Simulation summary

Calculations on hexagonal HfTaCSb [P-6m2] with PET-OMat-S (machine-learned potential) yield a formation energy of -0.55 eV/atom.